At the ωB97M-V//r²SCAN+rVV10 level, the reaction Ga* + F* + Ga(NMe2)3(g) → Ga(NMe2)* + GaF(NMe2)2(g) at a top Ga atom (originally bonded to 3 N and 3 F) on (0001) surface of GaN with an F : top-Ga ratio of 3 : 4 (1.40 nm² supercell) (remark: not checked against measurements; the polar slab has an unscreened field) shows a ligand uptake energy (negative = exothermic) of -0.78 eV.